crystal, space group, system, theory, EA [eV], experimental value
In₃P₂As(100) surface, Pmn2₁, 8.4 Å thick film, LDA, 4.1, -
copper metagermanate(010) surface, P2₁/c, 6.8 Å thick film, r2SCAN+D3(BJ), 5.9, -
YHOSe(100) surface, P2₁/m, 20.6 Å thick film, LDA, 3.3, -
Zn₄CdS₂Se₃(112̄0) surface, R3m, 7.9 Å thick film, HSE06, 3.6, -
HfCu₂S₃(010) surface, P2₁/m, 9.1 Å thick film, r2SCAN+D3(BJ), 4.7, -
NaK₂SbO₄(100) surface, I4̄, 6.1 Å thick film, r²SCAN, 2.6, -
Ga₂BN₃(100) surface, Imm2, 4.4 Å thick film, HLE17, 4.9, -
InHg₂Se(110) surface, C2/m, 3.9 Å thick film, r²SCAN, 3.8, -
AgScBaS₂Se(110) surface, Cmcm, 3.8 Å thick film, MS-B86bl, 2.9, -
Cu₂SiSe₃(100) surface, Cmc2₁, 5.7 Å thick film, HSE06, 3.5, -
WYN₃(001) surface, C2/c, 11.6 Å thick film, HSEsol, 3.7, -
KAuCl2, P63/mmc, "(11-20) surface, 5.0 Å film", HSE06, 2.0, -
Sn₃MgO₄, C2/m, "2D form, 2-layer stack", MVS, 3.3, -
distrontium cerium oxide(010) surface, Pbam, 10.3 Å thick film, HSE06, 1.1, -
PbSnTe2, -, "(11-20) film, about 9 Å thick ({110} on the underlying cubic axes), with Se for the outermost Te", HISS, 3.8, -
HfLi₂Br₆, P3̄1m, "2D form, 1L nanosheet", TM, 3.9, -
barytocalcite CaBaC₂O₆(010) surface, -, 10.4 Å thick film, BEEF-vdW, 2.6, -
SnMgP(0001) surface, R3̄m, 9.1 Å thick film, r2SCAN+SOC, 2.8, -
HgAsP, -, "slab model of the (112̄0) surface, thickness ≈ 9 Å, indices referred to the ordered cell, Sb substituted for the outermost P", r²SCAN, 4.4, -
cadmium(II) sulfide(112̄0) surface, R3m, 10.3 Å thick film, GAM, 4.1, CdS (P63mc): electron affinity 4.5 eV
Sr3Al2O6, I4/mmm, "(101) surface, 11.0 Å film", r2SCAN+D4, 1.8, -
InLuO₃(100) surface, Pnma, 11.4 Å thick film, vdW-DF2, 4.7, -
CaSbO₄(110) surface, P1̄, 11.4 Å thick film, HSEsol, 3.2, -
RuK₂Br₆(110) surface, C2/m, 11.7 Å thick film, r2SCAN+D3(BJ), 5.6, -